Simulation summary

With MACE-MPA-0 (machine-learned potential), we obtain for Pd2In3 in P-3m1 ([0001] axis strained uniaxially by -1.2%) a cell volume per atom of 20.5 Å³/atom.
Calculations on K3Na6As2P in Immm (-3% biaxial strain parallel to (010)) with PBEsol yield a cell volume per atom of 23.3 Å³/atom.
Calculations on Zr2N2Se in P63/mmc (-0.5% biaxial strain in the (0001) plane) with PBEsol yield a lowest Γ-point phonon frequency excluding acoustic modes (imaginary reported as negative) of 74.46 1/cm.
Calculations on Sc3As2S in P-3m1 with MACE-MPA-0 (machine-learned potential) yield a stiffness matrix element C44 of 74.45 GPa, a Poisson's ratio (Voigt–Reuss–Hill average) of 0.211, a polycrystalline longitudinal sound velocity of 6.079 km s⁻¹, a polycrystalline transverse sound velocity of 3.680 km s⁻¹ and a θ_D from the mean sound velocity of 448.3 K.
With HSE06, we obtain for HfTiNbPd in P4mm a near-Fermi-level density of states (DOS, window half-width ≈ 0.2 eV) of 0.679 states/eV per atom and a mean Fermi velocity ⟨v_F⟩ of 4.765 10⁵ m/s.
With LAK, we obtain for Mn2CoZn in P4mm (at 2.5 GPa) a calculated bandgap of 0.00 eV.
Calculations on CaMgTl2BrCl5 in P1 (at 2 GPa) with PBEsol yield a unit-cell parameter a of 6.887 Å, a length of lattice vector b of 6.887 Å, a c lattice constant of 7.208 Å, a volumetric mass density of 4.812 g/cm³, an average nearest-neighbour interatomic distance of 2.626 Å and a distance from calcium to the closest atom in its first coordination shell of 2.627 Å.
Calculations on TiNb3 in P4/mmm with r2SCAN yield a B_0 of 159 GPa.
With PBEsol, we obtain for Ba3As2P4N8O6 in P-1 ([001] axis strained uniaxially by +1.2%) a cell volume per atom of 13.6 Å³/atom.
With EAM (force field), we obtain for CuAl2-type Ta2Ni ((100) plane strained biaxially by +2%, remaining dimensions unchanged) a lowest Γ-point phonon frequency excluding acoustic modes (imaginary reported as negative) of 72.00 1/cm.
Calculations on CuNbO3 in C2/m (+2.4% biaxial strain in the (001) plane) with r2SCAN+D3(BJ) (remark: doubtful) yield a relative permittivity ε_r (electronic contribution, averaged over directions) of 5.742 and a n_∞ (orientational average) of 2.396.
Calculations on BaZnIn3 in I4mm with HSE06 yield a cell volume per atom of 27.7 Å³/atom.
Calculations on MgHfIr2 in Fm-3m with PET-OMAD-S (machine-learned potential) yield a polycrystalline longitudinal sound velocity of 4.458 km s⁻¹, a polycrystalline transverse sound velocity of 2.358 km s⁻¹ and a θ_D from the mean sound velocity of 313.0 K.
Calculations on NaAgS in F-43m with RPA@r2SCAN yield a ΔE_f of -0.73 eV per atom.
With DD-r2SCANH, we obtain for GdCuO2 in P63/mmc (-2% biaxial strain parallel to (0001)) a calculated bandgap of 4.23 eV.
With PBEsol, we obtain for Sc2Te3 in R-3c a VRH shear modulus G of 24.60 GPa, a Hill-averaged Young's modulus of 63.75 GPa, a stiffness matrix element C11 of 76.52 GPa, a stiffness matrix element C12 of 33.00 GPa, a stiffness matrix element C13 of 41.25 GPa and a stiffness matrix element C33 of 87.36 GPa.
Calculations on SrCuP in P63/mmc with r2SCAN-L yield a cell volume per atom of 20.7 Å³/atom.
With PBEsol, we obtain for Hf2CN in P4/nmm an electron-phonon resistivity at 300 K of 11.9 μΩ cm.
Calculations on In3CrNi2O6 in C2/m with r2SCAN yield a volumetric mass density of 6.859 g/cm³, an average nearest-neighbour interatomic distance of 2.029 Å, a unit-cell parameter a of 5.171 Å, a length of lattice vector b of 8.900 Å, a c lattice constant of 6.632 Å and a ∠(a, c) of the conventional cell of 104.7 deg.
With HSE06, we obtain for RhPdZn2 in P4/mmm a near-Fermi-level density of states (DOS, window half-width ≈ 0.2 eV) of 0.170 states/eV per atom.
Calculations on HfW2C2 in Immm with r2SCAN yield a volumetric mass density of 14.76 g/cm³, an average nearest-neighbour interatomic distance of 2.151 Å, a unit-cell parameter a of 3.113 Å, a length of lattice vector b of 4.247 Å, a c lattice constant of 9.706 Å and a mean bond length between the Hf site and its 4 nearest neighbours of 2.246 Å.
With PBEsol, we obtain for CaZnGe in P4/nmm a ΔE_f of -0.53 eV per atom.
With MACE-MPA-0 (machine-learned potential), we obtain for Ca2PF in Pmmn ((001) plane strained biaxially by +3%, remaining dimensions unchanged) a strain energy of 14.91 meV/atom and an average in-plane stress (tensile positive) of 3.462 GPa.
Calculations on InGaSSe in R3m (-3% biaxial strain parallel to (0001)) with r2SCAN+D3(BJ) yield a cell volume per atom of 24.2 Å³/atom.